Computed values

[PBEsol] Ge5SnSe4Te2 (space group Pmm2): reflectivity at 589 nm = 58.26 %, n(589 nm) = 3.433, optical constant k at λ = 589 nm = 3.639, n(193 nm) = 0.766, optical constant k at λ = 193 nm = 2.201
[r2SCAN] Au (space group Fm3̄m, No. 225) (remark: doubtful: two programs disagree under PBEsol): reflectivity at 589 nm = 73.67 %, n(589 nm) = 0.658, optical constant k at λ = 589 nm = 2.693, n(193 nm) = 1.687 [experiment: refractive index = 0.23 (at 600 nm)]
[r2SCAN] Pb1 Pd1 (space group Pnma, No. 62): reflectivity at 589 nm = 66.23 %, n(589 nm) = 2.397, optical constant k at λ = 589 nm = 4.106, n(193 nm) = 0.960, optical constant k at λ = 193 nm = 1.819
[PBEsol] Bi2 Ca3 Mg1 N2 Zn2 (space group Pm, No. 6): reflectivity at 589 nm = 41.22 %, n(589 nm) = 4.220, optical constant k at λ = 589 nm = 1.211, n(193 nm) = 1.197, optical constant k at λ = 193 nm = 1.915
[mTASK] Ge1 H4 (space group Pmma, No. 51): reflectivity at 589 nm = 68.58 %, optical constant k at λ = 589 nm = 1.121, n(193 nm) = 1.453, optical constant k at λ = 193 nm = 0.594
[r2SCAN] Co1 In2 Mg2 Pd1 Zr2 (space group P4̄m2, No. 115): reflectivity at 589 nm = 51.51 %, n(589 nm) = 3.109, optical constant k at λ = 589 nm = 2.960, n(193 nm) = 1.525, optical constant k at λ = 193 nm = 2.275
[WC] CuAu-ordered CuInS₂: reflectivity at 589 nm = 25.80 %, n(589 nm) = 2.811, optical constant k at λ = 589 nm = 0.793, n(193 nm) = 1.905, optical constant k at λ = 193 nm = 1.749 [experiment: CuInS2 (chalcopyrite, I-42d): refractive index = 2.6]
[PBEsol] Al1 Ga2 Ni3 (space group P4/mmm, No. 123), external pressure of 2.5 GPa: reflectivity at 589 nm = 41.08 %, n(589 nm) = 2.724, optical constant k at λ = 589 nm = 2.150, n(193 nm) = 1.693, optical constant k at λ = 193 nm = 2.832
[PBEsol] Pb1 Sb2 Sr1 Zn1 (space group Cmc2₁, No. 36), lattice fixed to that of SrSnZnSb₂: reflectivity at 589 nm = 58.39 %, n(589 nm) = 4.456, optical constant k at λ = 589 nm = 3.615, n(193 nm) = 0.607, optical constant k at λ = 193 nm = 2.088
[AM05] TaIr (space group Pm-3m): reflectivity at 589 nm = 45.33 %, n(589 nm) = 1.475, optical constant k at λ = 589 nm = 2.160, n(193 nm) = 1.567, optical constant k at λ = 193 nm = 2.978
[r2SCAN] NbCo2Ag (space group Pm-3m): reflectivity at 589 nm = 61.27 %, optical constant k at λ = 589 nm = 4.028, n(193 nm) = 1.202
[HSE06+BSE] ScGeIO6 (space group P312), on the lattice of ScPbIO6: reflectivity at 589 nm = 16.57 %, n(589 nm) = 2.373
[r2SCAN+D3(BJ)] S2 Ta1 (space group R3̄m, No. 166): reflectivity at 589 nm = 38.52 %, n(589 nm) = 1.656, optical constant k at λ = 589 nm = 1.929, n(193 nm) = 2.611, optical constant k at λ = 193 nm = 1.952
[HSE06+BSE] hexagonal CaH₂, unrelaxed symmetry: Cmcm: reflectivity at 589 nm = 19.33 %, n(589 nm) = 2.569
[SCAN] O12 Re1 W3 (space group I4mm, No. 107): reflectivity at 589 nm = 16.36 %, n(589 nm) = 2.352, n(193 nm) = 1.245, optical constant k at λ = 193 nm = 0.965
[r2SCAN+rVV10] CsCl-type TiIr, external pressure of 4 GPa: reflectivity at 589 nm = 41.89 %, n(589 nm) = 3.588, optical constant k at λ = 589 nm = 1.910, n(193 nm) = 1.017, optical constant k at λ = 193 nm = 2.657
[PBEsol] Al1 Mn1 V2 (space group P4₂/mmc, No. 131), lattice fixed to that of V₂MoAl: reflectivity at 589 nm = 62.92 %, n(589 nm) = 2.963, optical constant k at λ = 589 nm = 4.032, n(193 nm) = 1.292, optical constant k at λ = 193 nm = 1.904
[r2SCAN] Cr3Si-type Nb₃Si, under biaxial strain of +1.2% in the (111) plane: reflectivity at 589 nm = 57.63 %, n(589 nm) = 3.779, optical constant k at λ = 589 nm = 3.583, n(193 nm) = 1.901, optical constant k at λ = 193 nm = 2.453
[LDA] Hg1 Te1 (space group P6₃/mmc, No. 194): reflectivity at 589 nm = 42.27 %, n(589 nm) = 4.086, optical constant k at λ = 589 nm = 1.563, n(193 nm) = 1.211, optical constant k at λ = 193 nm = 1.659 [experiment: Hg1 Te1 (F-43m): refractive index = 3.7]
[SCAN] Ba1 K2 O4 Pt1 (space group I4̄m2, No. 119): reflectivity at 589 nm = 24.45 %, n(589 nm) = 1.375, optical constant k at λ = 589 nm = 1.280, n(193 nm) = 2.409, optical constant k at λ = 193 nm = 0.925
[r2SCAN] C3 Lu2 Mo2 (space group C2/m, No. 12), under biaxial strain of -1.5% in the (001) plane: reflectivity at 589 nm = 44.42 %, n(589 nm) = 3.119, optical constant k at λ = 589 nm = 2.341, n(193 nm) = 2.111, optical constant k at λ = 193 nm = 2.053
[HSE06] ordered Ti₀.₅Zr₀.₅O₂ (space group C2/m, No. 12), uniaxially strained by +3% along [001]: reflectivity at 589 nm = 12.87 %, n(589 nm) = 2.119, optical constant k at λ = 589 nm = 0.000, n(193 nm) = 2.135, optical constant k at λ = 193 nm = 1.253 [experiment: Ti0.5Zr0.5O2 (Pbcn): refractive index = 2.2 (film, at 500 nm)]
[r2SCAN] As1 Te1 Y1 (space group Pnma, No. 62), shear strain of +4.5% between the [001] and [100] directions (remark: doubtful: the cells may differ in a second way, such as a distortion that only some of them made, so their differences needn't come from the stated change): reflectivity at 589 nm = 40.81 %, n(589 nm) = 3.641, optical constant k at λ = 589 nm = 1.750, n(193 nm) = 1.397, optical constant k at λ = 193 nm = 2.204
[PBEsol] ordered W₀.₅Mo₀.₅Pd₂ (space group P4/mmm, No. 123), shear strain of +1.5% between the [001] and [110] directions: reflectivity at 589 nm = 57.53 %, n(589 nm) = 2.581, optical constant k at λ = 589 nm = 3.389, n(193 nm) = 0.989, optical constant k at λ = 193 nm = 2.269